Calculated properties

* orthorhombic Ga$_{2}$SiO$_{5}$ in Pnnm, temperature: 300: Boltzmann equation in the hybrid HSE06 mean lattice thermal conductivity at 300 K by the Boltzmann equation in HSE06 3.52 W/(m K), mean width of the phonons, as a share of their frequency, at 300 K by the Boltzmann equation in HSE06 3.52 %, share of the lattice thermal conductivity that is tunnelling between modes at 300 K by the Boltzmann equation in HSE06 15.65 %